DFT results

[HSE06 on r2SCAN+rVV10 geometries] cubic rocksalt (B1) AlN with lithium and vanadium substituting 12.5% and 12.5% of the cations, respectively, stress-free, Al₃₆Li₆V₆N₄₈ SQS supercell, one configuration (remark: the same calculation in r2SCAN+rVV10 missed its lab check; a structure wasn't relaxed in its final electronic state; a structure has almost no gap, so the k-mesh may be too coarse; sensitive to the k-mesh or electronic state): relative energy with respect to the wurtzite phase = 70.8 meV per formula unit